r²SCAN gives trigonal CaCd₂F₉Tl₃ [P3̄m1, no. 164] an electron DOS effective mass of 1.2 m_e, a conduction-band effective DOS at 300 K of 3.4e+19 cm^-3, an energy difference between the first and second conduction bands of 0.76 eV, an effective mass of holes of 3.9 m_e, a valence-band density-of-states effective mass of 14 m_e and a N_v at 300 K of 1.3e+21 cm^-3.
r²SCAN predicts that tetragonal GeNi₄Sn₃Sr₂ [P4̄m2, no. 115] has an interband part of Im ε(ω) at a photon energy of 3 eV of 7.1 and an interband part of Im ε(ω) at a photon energy of 5 eV of 6.0.
r²SCAN gives tetragonal CaIrLa₂Y [P4/mmm, no. 123] a d_NN(La–Ir) of 2.83 Å, a d_NN(Y–Ir) of 2.83 Å and a d_NN(Ca–Y) of 4.00 Å.
r²SCAN gives orthorhombic Al₁₅Ir₇Ti₈ [Imm2, no. 44] a bulk modulus of 175 GPa.